As4 Ge1 Sr4 (P-43n, No. 218) by r²SCAN+rVV10 => elastic constant C<sub>11</sub> 95.3 GPa, elastic constant C<sub>12</sub> 23.8 GPa, elastic constant C<sub>44</sub> 26.1 GPa
Ba3Mg2Cu2P4 (P-3m1) by GW (G₀W₀@HSE06) => QP weight at the VBM 0.76, quasiparticle renormalization factor Z at the CBM 0.79
GaHTe (Cm) by r²SCAN+rVV10 => distance to the convex hull 20 meV atom⁻¹, E<sub>coh</sub> 2.88 eV atom⁻¹, crystal density 4.29 g/cm³, energy of formation including the spin-orbit interaction -0.254 eV atom⁻¹
Ba1 Gd1 O3 (Imma, No. 74) by r²SCAN => (ρλ)_max (worst transport axis) 28.2 ×10⁻¹⁶ Ω m², transport spin polarization P<sub>t</sub> 100 %
Hf1 La2 N5 V1 (Cmc2<sub>1</sub>, No. 36) by r²SCAN => principal EFG component V<sub>zz</sub> at the Hf site 17.2 ×10²¹ V/m², Hf quadrupolar asymmetry parameter η<sub>Q</sub> 0.03, absolute value of the nuclear quadrupole coupling constant of hafnium 1399 MHz, highest Hf NQR frequency 300 MHz, principal EFG component V<sub>zz</sub> at the V site 4.80 ×10²¹ V/m², V quadrupolar asymmetry parameter η<sub>Q</sub> 0.73
SrNi3 (R-3m) by r²SCAN => (ρλ)_max (worst transport axis) 72.5 ×10⁻¹⁶ Ω m², transport spin polarization P<sub>t</sub> 56 %
Fe1 Ga2 Ti2 (I4<sub>1</sub>/amd, No. 141) by r²SCAN => normalized volume derivative of the magnetic moment, (V/M)(dM/dV) 23.8, bulk modulus 113 GPa
Ga1 Mg1 Pd1 Zn2 (Cmcm, No. 63) by r²SCAN => average volume per atom 16.0 Å³/atom
Ga1 Ir1 La1 (P6<sub>3</sub>/mmc, No. 194) by r²SCAN => λ<sub>dip</sub> (reflectance) 660 nm, reflectance at the dip 46 %
Cl4 Cu3 O12 Te4 Yb2 (P-1, No. 2) by r²SCAN+U+rVV10 => size of the spin moment per ytterbium atom with spin-orbit interaction included 0.86 μB, size of the spin moment per copper atom with spin-orbit interaction included 0.67 μB
Ge3 La2 Mn1 Ni4 (P-4m2, No. 115) by r²SCAN => ΔH<sub>f</sub> -0.61 eV atom⁻¹
Ce3 K3 Pu1 S8 (R-3m, No. 166) by r²SCAN+rVV10 => Ce 5d projected DOS at the Fermi level (states/eV per Ce atom) 0.027, Ce 4f projected DOS at the Fermi level (states/eV per Ce atom) 3.72, Pu 6d projected DOS at the Fermi level (states/eV per Pu atom) 0.008, Pu 5f projected DOS at the Fermi level (states/eV per Pu atom) 3.52, S 3p projected DOS at the Fermi level (states/eV per S atom) 0.030
As2 La1 Zn2 (P-3m1, No. 164) by r²SCAN => incompressibility 74 GPa
Bi1 K2 Pu1 S4 (P2/m, No. 10) by r²SCAN+rVV10 => average volume per atom 26.8 Å³/atom
F6 Rb2 Te1 (I4/m, No. 87) by r²SCAN => minimum tellurium–fluorine bond distance d<sub>min</sub> 2.07 Å, minimum rubidium–fluorine bond distance d<sub>min</sub> 2.89 Å
Cl9 Cu1 Mn2 Rb3 (C2/m, No. 12) by r²SCAN+U => distance to the convex hull 6 meV atom⁻¹, crystal density 3.31 g/cm³